Formula & Symmetry & System & Functional & Result & measured \\
\hline
Ni2CuAl3 & Cmmm & - & mBEEF & volume per atom 12.0 Å³ per atom & - \\
CaScAu2Ga2 & P-3m1 & using the SrScAu2Ga2 cell parameters & DFT (r2SCAN) & N(E) within ~0.2 eV of E_F 0.425 states/eV per atom & - \\
ferroelectric orthorhombic HfO2 & - & under uniaxial strain of -2% in the [010] direction & mBJ & computed E_g (direct) 6.184 eV & unstrained HfO2 (phase not stated): smallest direct gap = 5.9 eV \\
CaCoPtO6 & P312 & using the CaIrPtO6 cell parameters & optB88-vdW & computed E_g 0.00 eV & - \\